Q: What does r2SCAN meta-GGA give for Mg impurity in the Σ5 (001) twist GB of bcc Mo (area per solute atom of 0.99 nm²) (remark: this method missed its lab check)?
A: The segregation energy at the most stable site, relative to a substitutional site in bulk Mo (negative = favorable segregation) is -0.34 eV.